DFT results

crystal	case	theory	remark	quadrupole coupling C_Q of ⁶⁷Zn [MHz]
InGaZnO4 in the amorphous phase	Zn atom (bonded to 5 O; 3.73 Å from the defect) at an O vacancy (charge +2; the missing O was bonded to 2 In, 1 Ga and 1 Zn; nearest metals Ga at 2.2 Å, Zn at 2.4 Å, In at 2.4 Å, In at 3.0 Å and Zn at 3.4 Å)	HSE06 on r2SCAN geometries	such values missed their lab check; a learned potential made the glass	16.5